crystal & system & functional & remark & result \\
\hline
SiO$_{2}$(101) (α-cristobalite, OSiMe3: 2.4 nm⁻², OH: 2.4 nm⁻²) & C atom (in a molecule with no bond to the surface; bonded to 3 H and C) of intact adsorbed butanal, coverage 0.61 × 10¹⁴ cm⁻² & PBEsol ΔSCF on r2SCAN+rVV10 geometries & not checked against measurements; one of several forms of this termination; at best metastable, as a reacted form is lower & core-level C 1s binding-energy shift (relative to C bonded to 3 H and C in gaseous butanal) -0.71 eV \\
OH-terminated m-ZrO$_{2}$(-111) (4.5 bridging OH nm⁻²) & C atom (bonded to 2 O, and to O and Zr of the surface) of intact adsorbed CO2, coverage 0.75 × 10¹⁴ cm⁻² & PBEsol ΔSCF on r2SCAN+rVV10 geometries & not checked against measurements; a bond of the surface opens; less sure, as electrons probably drifted into a level that the hole pulls down & C 1s chemical shift referenced to the carbon atom bonded to 2 O in the free CO$_{2}$ molecule -3.20 eV \\
clean GaN(10-10) surface & C atom (bonded to 3 H and Ga; one of 3 alike) of intact adsorbed GaMe3, coverage 1.01 × 10¹⁴ cm⁻² & PBEsol ΔSCF on r2SCAN+rVV10 geometries & not checked against measurements; at best metastable, as a reacted form is lower & C 1s binding energy shift with respect to C bound to 3 H and one Ga in gaseous trimethylgallium -1.62 eV \\
bare W(110) & C atom (bonded to H and 2 C, and to W of the surface) of intact adsorbed ZrCp(NMe2)3, coverage 0.88 per nm² & r2SCAN ΔSCF on r2SCAN+rVV10 geometries & not checked against measurements; partly dissociated, with a bond stretched by over 18% & core-level C 1s binding-energy shift (relative to C bonded to H, 2 C and Zr in gaseous ZrCp(NMe2)3, after adding the adsorbate-free surface's work function) -1.03 eV; initial-state part of the C 1s shift (relative to C bonded to H, 2 C and Zr in gaseous ZrCp(NMe2)3, after adding the adsorbate-free surface's work function) 1.62 eV; final-state (screening) part of the C 1s shift (relative to C bonded to H, 2 C and Zr in gaseous ZrCp(NMe2)3, after adding the adsorbate-free surface's work function) -2.65 eV \\